CsAuP [Cmce] by r2SCAN+rVV10 => energy of formation -0.59 eV per atom